r²SCAN run on beta-lithium aluminide [Fd-3m, No. 227], at p = 15 GPa (remark: doubtful) finished: density of states within about 0.2 eV of the Fermi level = 0.121 states/eV per atom
GGA-PBEsol run on rock-salt columbium carbide, (111) biaxial strain, ε = -0.8% finished: density of states within about 0.2 eV of the Fermi level = 0.356 states/eV per atom, mean Fermi velocity = 8.258 10⁵ m/s, Drude plasma energy (mean over directions) = 7.653 eV, Drude plasma energy (in the basal plane) = 7.688 eV, Drude plasma energy (along c) = 7.582 eV, resistivity times mean free path, ρλ (mean over directions) = 6.995 10⁻¹⁶ Ω m²
LAK run on tetragonal AlLiGe [P4/nmm, No. 129] (remark: doubtful) finished: density of states within about 0.2 eV of the Fermi level = 0.081 states/eV per atom
r²SCAN run on C15 Pt2Ca [Fd-3m, No. 227] finished: density of states within about 0.2 eV of the Fermi level = 0.652 states/eV per atom